First-principles data

compound; method; height h of Zr above the top atoms of the bare surface [angstrom]; Zr displacement from the ideal lattice site [angstrom]; Zr–Co NN distance [angstrom]; Zr–Al NN distance [angstrom]; Bader charge of the zirconium atom [e]; maximum host-atom displacement [angstrom]
Al/Co-terminated CoAl(110) with one Al atom 4.1 Å below the surface replaced by Zr; rev-vdW-DF2; -4.07; 0.06; 2.51; 2.88; 1.23; 0.13